DFT results

[rev-vdW-DF2] substitutional F at the Co site 3.0 Å below the Co/Si-terminated CoSi(100) surface, structural relaxation displaces fluorine from the site (remark: this method missed its lab check on pure metals; the clean slab may be magnetic): formation energy of substitutional F on the Co site, with μ_F from gas-phase HF − ½ H2 and μ_Co from ferromagnetic bulk Co = 3.13 eV
[HSE06 on r²SCAN geometries] a-InGaZnO (In:Ga:Zn = 1:2:1), O atom (bonded to 1 In, 1 Ga and 1 Zn; 3.78 Å from the defect) at an O vacancy holding one H (charge +1; as H on metal; the missing O was bonded to 3 Ga; nearest metals Ga at 1.9 Å, Ga at 2.3 Å, Ga at 2.3 Å, Zn at 2.5 Å and Ga at 3.4 Å) (remark: such values missed their lab check; a learned potential made the glass): ¹⁷O quadrupolar coupling constant C_Q = 6.11 MHz
[r²SCAN+rVV10] α-cristobalite SiO2(101) slab terminated by 4.9 single Si–OH groups per nm² of surface, etch step (*O)2SnF2 + HF(g) + H2O(g) → (*O)SnF3···*OH + H2O(g) (HF adding across the Sn-O back bond, with H2O as the proton's relay; once the site has reacted with 1 HF; Sn in place of the reacting Si atom; the site also has a dative bond to *OH), lateral cell size: 1.63 nm² (remark: not checked against measurements; the product is barely a minimum): ΔE (separated reactants → adsorbed products) = -1.51 eV, energy required to desorb the volatile reaction product = 0.62 eV
[rev-vdW-DF2] surface reaction CH2(ads) + O(ads) → CH(ads) + OH(ads) on Mo(321) (remark: this method missed its lab check): E_act vs. separately adsorbed reactants = 0.95 eV
[r²SCAN on HSE06 geometries] beta-Ga2O3 (C2/m), Ni on Ga's site, charge 0, spin 1/2, on the Ga site with 6 O at a mean 2.00 Å, about C1 symmetry, nucleus: O with 3 Ga at 1.88 to 2.13 Å and 1 Ni at 1.89 Å, 1.89 Å from the atom with the most spin (remark: the sign means little, as η is near 1): eQV_zz/h at the ¹⁷O nucleus = -3.43 MHz
[harmonic transition-state theory on rev-vdW-DF2] the reaction Al(N(CH3)2)3F* → Al(N(CH3)2)3* + F* on Al-terminated Al3Ti(110) (remark: this method missed its lab check on barriers): log₁₀ of the forward rate constant kf (s⁻¹) at 200 °C = 8.1, log₁₀ of the forward rate constant kf (s⁻¹) at 300 °C = 9.1, log₁₀ of the forward rate constant kf (s⁻¹) at 400 °C = 9.8, log10 of the reverse rate constant in s⁻¹ at 300 °C, per site at unit coverages = 7.9
[HSE06 on r²SCAN geometries] amorphous ternary oxide containing indium and zinc in a mole ratio of 2 to 1, Zn atom (bonded to 5 O; 2.64 Å from the defect) at interstitial H (charge +1; as a hydroxyl; nearest metals Zn at 2.3 Å, In at 2.6 Å, In at 2.6 Å, Zn at 2.6 Å and In at 2.9 Å) (remark: such values missed their lab check; a learned potential made the glass; the sign means little, as η is near 1): ⁶⁷Zn NQCC (C_Q) = -4.6 MHz
[ωB97M-V//ωB97X-D3(BJ)] gas-phase DEA reaction CH3CHF2 + e⁻ → CHF2CH2 + H⁻, parent molecule: 1,1-difluoroethane (remark: not checked against measurements): thermochemical threshold Eth(0 K) = 3.68 eV
[HSE06 on r²SCAN geometries] low-density a-InGaZnO4 model with ρ = 4.75 g·cm⁻³, In atom (neighbours O at 2.07, 2.08, 2.15, 2.18 and 2.36 Å; nearest metal Zn at 3.04 Å; 2.5 Å from the defect) at an O vacancy (charge +1; the missing O was bonded to 2 In and 1 Zn; nearest metals In at 2.0 Å, In at 2.5 Å, Zn at 2.7 Å, Ga at 3.3 Å and In at 3.6 Å) (remark: a learned potential made the glass; this form is never the stable one in HSE06): s-projected atomic spin population (PAW sphere) = 0.001 electrons, on-site p spin magnetisation within the PAW radius = 0.000 electrons, d-orbital spin population in the atom's PAW sphere = 0.001 electrons
[r²SCAN+rVV10//rev-vdW-DF2] adsorbed CH3CH on Cu(111) (remark: the same calculation in rev-vdW-DF2 missed its lab check): ΔEf [CH4(g)/H2(g) reference] = 2.46 eV
[r2SCAN meta-GGA] F on O's site in amorphous In-Ga oxide (In:Ga = 1:1), at an O site originally bonded to Ga at 1.84 Å, Ga at 1.86 Å, In at 2.08 Å, Fermi level at the conduction band minimum, against ½F2 and ½O2 (remark: a learned potential made the glass; not checked against measurements; one site in one model; includes a lasting rearrangement of the glass): formation energy in charge state -1 = 1.88 eV
[TASK on r²SCAN geometries] heavily thallium-doped SiGe (F-43m, 1.5×10²¹ dopant atoms/cm³ on 6.25% of the silicon sites), chemically ordered alloy, periodic neutral impurities, r2SCAN lattice of the undoped host, spin-orbit coupling neglected (remark: the same calculation in HSE06 missed its lab check): computed Eg(doped) − Eg(undoped), taken between host-like band edges = -0.244 eV
[rev-vdW-DF2//r²SCAN+rVV10] GeCl4 adsorbed on OH-terminated amorphous HfO2 (6.7 OH nm⁻²), coverage 0.84 per nm², reacted: split into GeCl3 (on O) and Cl (on Hf), 1 Ge-Cl bond opened (remark: not checked against measurements; one small patch, and a learned potential made the glass; other products may be lower): adsorption energy with surface reaction, referenced to the gas-phase molecule (exothermic negative) = -1.30 eV
[RPBE//rev-vdW-DF2] reaction CoCp(CO)2* + H* → Co(CO)2* + CpH* on Al/Co-terminated CoAl(110) (remark: the program warned about an electronic state; only an estimate, as no saddle converged): E_act vs. separately adsorbed reactants = 1.43 eV
[HSE06 hybrid DFT] a-HfO2/a-InGaZn4O7 stack, O atom (bonded to 1 Zn at 1.95 Å and 2 Hf at 2.05 to 2.16 Å; 4.1 Å from the defect's centre; at the interface) at an O vacancy with added 2 H (charge +4; 1.2 Å into the amorphous InGaZn4O7 from the interface) in a stack (remark: one small model of the interface; includes a wider rearrangement of the stack; the passivant doesn't stay bonded at the defect): IAO-derived net atomic charge q(O) in the ground state = -0.98 e
[RPBE//rev-vdW-DF2] the reaction TiCpCl3* + AlCl2* → TiCpCl2* + AlCl3* on Al-terminated γ-TiAl(110) (remark: may include the slab's own magnetism; the program warned about an electronic state; the saddle is only one stage's, and another may be higher; a lower minimum lies just before the saddle; DFT didn't follow the whole path): E_act vs. separately adsorbed reactants = 0.33 eV
[r2SCAN meta-GGA] alpha-alumina (R-3c, #167), P substituting for Al (PAl), charge 0, C3 symmetry, atom: the defect's P, with 3 O as neighbours: Einstein wavenumber ν̃_E in the stiffest direction with the remaining atoms held fixed = 463 1/cm, Einstein-oscillator wavenumber ν̃_E for one atom vibrating along its second-stiffest axis in an otherwise rigid lattice = 451 1/cm, lowest principal Einstein frequency of the atom with the rest of the lattice held fixed = 451 1/cm, highest local vibrational mode (LVM) frequency with only this atom allowed to move (80-site supercell, single-k-point sampling) = 461 1/cm
[r2SCAN meta-GGA] Al (Fm-3m), in tension along [111], other stresses relaxed: stored elastic energy at 1% elongation = 0.6 meV/atom, stored elastic energy at 2.5% elongation = 3.6 meV/atom, stored elastic energy at 5% elongation = 13.4 meV/atom, stored elastic energy at 7.5% elongation = 28.4 meV/atom, stored elastic energy at 10% elongation = 47.6 meV/atom, stored elastic energy at 12.5% elongation = 70.2 meV/atom
[LAK on r²SCAN geometries] amorphous In-Ga-Zn oxide (In:Ga:Zn = 2:1:1), O atom (bonded to 2 In and 1 Ga; 3.94 Å from the defect) at interstitial H (charge +1; as a hydroxyl; nearest metals Zn at 2.5 Å, In at 2.6 Å, In at 2.7 Å, In at 2.9 Å and In at 3.2 Å) (remark: such values missed their lab check; a learned potential made the glass): ¹⁷O quadrupolar coupling constant C_Q = 4.21 MHz
[ωB97M-V//PBE0-D3(BJ)] gas-phase reaction Sn(OMe)4 → Sn(OMe)3 + OMe (remark: not checked against measurements): DH_298 (bond dissociation enthalpy) = 297.2 kJ mol⁻¹, ΔGr at 298 K and 1 bar = 246 kJ mol⁻¹, ΔGr at 500 K and 1 bar = 208 kJ mol⁻¹, ΔGr at 700 K and 1 bar = 171 kJ mol⁻¹
[optB88-vdW//rev-vdW-DF2] Al(N(CH3)2)2F surface species on the Al-terminated (100) facet of RuAl (remark: the same calculation in rev-vdW-DF2 missed its lab check): energy of adsorption (negative = exothermic) = -3.48 eV, formation energy referenced to solid Al and gas-phase CH4, NH3, HF and H2 = -1.85 eV
[non-spin-polarized r²SCAN+rVV10//rev-vdW-DF2] reaction cyclo[CH(SiCl2)CHCHCHCH]* → cyclo[CH(SiCl)CHCHCHCH]* + Cl* on NiSi2(111) (remark: the same calculation in rev-vdW-DF2 missed its lab check; these minima needn't be the lowest): ETS − E_min, with min the local minimum just before the transition state = 0.978 eV, reverse activation energy relative to the adjacent product-side local minimum = 0.624 eV
[B3LYP-D4/C-PCM with no outer waters] aqueous [Zn(C4H4O5)(H2O)5], octahedral, singlet, ligand bound by 1 carboxyl O, protonated at alcohol O; ligand, in any protonation state: L-malate: highest harmonic frequency = 3828 1/cm
[rev-vdW-DF2//r²SCAN+rVV10] amorphous MoO3 with 4.1 OH per nm² (a model of molybdenum's native oxide), reaction O-[C6H11]* + MoO2Cl2 → O-MoOCl2(O[C6H11])* at a full inhibitor layer of 3-hexyne (bound by hexyne + H* → C6H11*; 2.7 per nm²), 1.46 nm² cell (remark: not checked against measurements; one patch of a glass that a learned potential made): transition-state energy referenced to the reactants at infinite separation = 0.74 eV, ΔE‡ (from the adsorbed state) = 1.30 eV, reaction energy from the separated reactants to the adsorbed products = -0.64 eV
[LAK on r²SCAN geometries] amorphous ternary oxide containing indium and zinc in a mole ratio of 1 to 1, O atom (bonded to 2 In and 1 Zn; 1.67 Å from the defect) at interstitial H (charge -1; as a hydroxyl; nearest metals Zn at 2.5 Å, Zn at 2.5 Å, Zn at 2.6 Å, In at 2.6 Å and In at 2.6 Å) (remark: such values missed their lab check; a learned potential made the glass; metals trap two of the electrons, and in HSE06 such forms are almost never as stable as charge +1): ¹⁷O quadrupolar coupling constant C_Q = 3.68 MHz
[HSE06 ΔSCF on r²SCAN+rVV10 geometries] β-Si3N4(0001) (6.0 NH2/nm², 6.0 NH/nm²), surface N atom (bonded to 2 H and Si, and to B of the adsorbate; donating an H bond to N; level with the adsorbate-free surface's top heavy atom) beside intact adsorbed BMe3, areal coverage of 0.67 per square nanometer (remark: its lab check passed, but had no case like this): N 1s core-level binding energy (CLBE, from the surface's pre-adsorption vacuum level, aligned to one measured peak) = 402.82 eV, N 1s chemical shift referenced to the substrate's own N 1s line = 2.39 eV
[ωB97M-V//ωB97X-D3(BJ)] gas-phase dissociation GeMe3(dmae)⁺ → GeMe2(dmae) + CH3⁺, dmae: 2-dimethylaminoethoxo (remark: not checked against measurements): dissociation energy D_0 = 5.86 eV
[r2SCAN meta-GGA] wurtzite GaN (P63mc), interstitial F next to interstitial H, charge 0, Cs symmetry, local vibrational mode: the highest of 8, mainly a stretch of N-H: harmonic vibrational frequency = 3555 1/cm, ω_harm (defect H → D) = 2590 1/cm, harmonic wavenumber after ¹⁴N → ¹⁵N isotope substitution at an N site 1.01 Å from the defect H atom = 3548 1/cm
[ωB97M-V/SMD//B3LYP-D4] the first intermediate in the aqueous cleavage of the Si-O bond of Si(OSiH3)3-OSiH3 (a cluster model of SiO2) by acid hydrolysis with H3O⁺, 3 further explicit waters, etchant at 1 mol/L, associative path; at this point: adduct: Si(central)–O(leaving) Wiberg index = 0.70, q_IAO(central Si) = 1.87 e, charge of the departing O atom in the intrinsic atomic orbital basis = -1.00 e
[PW6B95-D3(BJ)//ωB97X-D3(BJ)] gas-phase ligand exchange Rh(acac)(cod) + SiH2Cl2 → Rh(cod)Cl + SiH2ClOC(CH3)(CHC(CH3)(O)), acac: acetylacetonate, cod: 1,5-cyclooctadiene (remark: not checked against measurements): heat of reaction ΔH at 298 K = 56.8 kJ mol⁻¹
[rev-vdW-DF2 on r²SCAN+rVV10 geometries] one Ca atom on free-standing graphene with a V1 defect (single C vacancy) (remark: not checked against measurements): activation energy for penetration of the sheet from the site where it lands = 5.80 eV
[RPBE + harmonic transition-state theory on rescaled rev-vdW-DF2 geometries and vibrations] diffusion of subsurface H toward the Pd(100) surface, H coverage 1.6 nm⁻², lowest-energy subsurface site (depth ≤ 2.15 Å) → lowest-energy adsorption site, no tunneling correction: log₁₀(k/s⁻¹) at 200 °C = 12.9, log₁₀(k/s⁻¹) at 300 °C = 12.9, log₁₀(k/s⁻¹) at 400 °C = 13.0